DFT results

amorphous SiO2 with 4.1 OH/nm², reaction Ru(tmm)(CO)3 → Ru(tmm)(CO)2* + CO (Ru(tmm)(CO)3 = tricarbonyl(trimethylenemethane)ruthenium) at a full inhibitor layer of benzotriazole (bound by benzotriazole + OH* → C6H4N3* + H2O; 2.1 per nm²), less one molecule per cell,, 1.45 nm² cell, gas at 10 Pa
functional: transition-state theory on rev-vdW-DF2//r2SCAN+rVV10
remark: not checked against measurements; a lower path may exist; from a constrained structure, not a true saddle; one patch of a glass that a learned potential made; the reference layer relaxed to a lower form; the slab has a lower form; with estimated vibrations
log10 of the first-order rate constant for reaction of the adsorbed species, in s⁻¹, at 250 °C: -8.6